First-principles data

AlN:In,La (12.5 and 12.5 cat%, respectively), layered hexagonal structure with the layers fixed flat (zero stress, one Al36In6La6N48 special quasirandom structure (SQS)) was studied in GGA-PBEsol (remark: not checked against measurements), where its energy relative to the wurtzite phase equals 266.1 meV per formula unit.